Q: What does r²SCAN give for KInS₂ in R3̄m, #166?
A: The static dielectric constant is 12.1.

Task: estimate the r2SCAN+rVV10 result for ZrS3 in P21/m.
Answer: static dielectric constant 10.2

Q: What does r2SCAN+rVV10 give for ZrTi₂S₆ in R3̄, #148?
A: The static dielectric constant is 72.1.

Task: estimate the r²SCAN result for BeHfF₆ in R3̄, #148.
Answer: static dielectric constant 14.7

Task: estimate the r2SCAN+rVV10 result for KSeCN in Pbcm.
Answer: static dielectric constant 5.6

Q: What does r²SCAN give for SmBiV₂O₈ in I4̄, #82?
A: The static dielectric constant is 48.8.

Q: What does r2SCAN+rVV10 give for cotunnite-type BaI₂?
A: The static dielectric constant is 10.4.

Q: What does r²SCAN give for Sr2MgWO6 in I4/m?
A: The static dielectric constant is 20.9.

Q: What does r²SCAN give for Cs₂BiReO₆ in C2/c, #15?
A: The static dielectric constant is 7.3.

Q: What does r2SCAN+rVV10 give for Sn2SeBr2 in C2/m?
A: The static dielectric constant is 70.0.

Q: What does r²SCAN give for KAu₃S₂ in P3̄m1, #164?
A: The static dielectric constant is 13.4.

Q: What does r²SCAN give for CsNbB2O6 in Cm?
A: The static dielectric constant is 9.9.

Task: estimate the r²SCAN result for SrAlHO₂ in Ima2, #46.
Answer: static dielectric constant 31.7

Q: What does r2SCAN+rVV10 give for ordered Sn₀.₅Ge₀.₅Te in R3m, #160?
A: The static dielectric constant is 160.7.

Q: What does r²SCAN give for GaAlV₂O₈ in Cm, #8?
A: The static dielectric constant is 26.6.

Task: estimate the HSE06 result for KBiTi₂O₆ in R3, #146.
Answer: static dielectric constant 17.8
Measurements on K0.5Bi0.5TiO3 (alloy, tetragonal perovskite, P4mm) find a static permittivity of 508 (ceramic, 298 K, at 1 kHz, unpoled, 2 mol% MnO2 added, 94.8% dense).

Q: What does r2SCAN+rVV10 give for NaSnAs in P6₃mc, #186?
A: The static dielectric constant is 14.6.

Task: estimate the PBEsol result for Na₃Li₄Zn₃Cl₁₃ in P6₃, #173.
Answer: static dielectric constant 5.9

Q: What does r²SCAN give for layered alpha-LiAlO₂?
A: The static dielectric constant is 11.0.

Q: What does r2SCAN+rVV10 give for Na6CdTe4 in P-42m?
A: The static dielectric constant is 8.4.

Task: estimate the r²SCAN result for BaZnF₄ in I4₁/a, #88.
Answer: static dielectric constant 11.1

Q: What does r2SCAN+rVV10 give for TlInSn₂S₄ in C2/m, #12?
A: The static dielectric constant is 52.4.

Q: What does r2SCAN+rVV10 give for PbS in Pnma, #62?
A: The static dielectric constant is 48.7.
Experiment gives PbS (Fm-3m) a static permittivity of 169 (298 K).

Q: What does r2SCAN+rVV10 give for NiSiSe in Pca2₁, #29?
A: The static dielectric constant is 30.7.